We ran LAK on r²SCAN geometries on an O atom (bonded to 1 In, 2 Ga and 1 Zn; 3.11 Å from the defect) at an O vacancy (charge 0; the missing O was bonded to 2 In and 1 Ga; nearest metals Ga at 1.5 Å, In at 1.8 Å, In at 2.4 Å, Zn at 3.2 Å and Zn at 3.2 Å) in a-InGaZnO<sub>4</sub> obtained at a quenching rate of 3 K ps⁻¹ (remark: such values missed their lab check; a learned potential made the glass) and found that its quadrupole coupling C_Q of ¹⁷O is 1.30 MHz.
We ran LAK on r²SCAN geometries on an O atom (bonded to 3 Ga; 2.77 Å from the defect) at an O vacancy holding two H (charge +2; as one H on metal and a hydroxyl; the missing O was bonded to 3 Ga; nearest metals Ga at 1.8 Å, Ga at 1.8 Å, Ga at 2.6 Å, Ga at 3.1 Å and Ga at 3.5 Å) in amorphous Ga<sub>2</sub>O<sub>3</sub> (a-Ga<sub>2</sub>O<sub>3</sub>) (remark: such values missed their lab check; a learned potential made the glass) and found that its quadrupole coupling C_Q of ¹⁷O is 6.06 MHz.
When an O atom (bonded to 1 In and 2 Zn; 3.63 Å from the defect) at an O vacancy holding one H (charge +1; as H on metal; the missing O was bonded to 2 In, 1 Ga and 1 Zn; nearest metals In at 1.8 Å, Zn at 2.2 Å, Ga at 2.2 Å, In at 2.5 Å and Zn at 3.4 Å) in amorphous In-Ga-Zn oxide (In:Ga:Zn = 1:3:6) is calculated with HSE06 on r²SCAN geometries (remark: such values missed their lab check; a learned potential made the glass; includes a lasting rearrangement of the glass), the quadrupole coupling C_Q of ¹⁷O is 4.76 MHz.
When an O atom (bonded to 1 In, 1 Ga and 2 Zn at 1.92 to 2.14 Å) in amorphous oxide with a metal composition of In:Ga:Zn = 2:1:1 (undefected host, quenched structure no. 5) is calculated with LAK on r²SCAN geometries (remark: such values missed their lab check; a learned potential made the glass), the quadrupole coupling C_Q of ¹⁷O is -3.22 MHz.